compound, system, theory, remark, minimum Zn–O bond length [angstrom], longest Zn–O bond length [angstrom], Zn(surface)-O(adsorbate) bond distance [angstrom]
clean a-InGaZnO₄ slab, "surface Zn atom (bonded to 3 O, and to O of the adsorbate; 2.7 Å below the adsorbate-free surface's top heavy atom) beside intact adsorbed H2O2, 0.86 nm⁻² coverage", r²SCAN+rVV10, "one small patch, and a learned potential made the glass; at best metastable, as a reacted form is lower", 1.93, 1.96, 2.10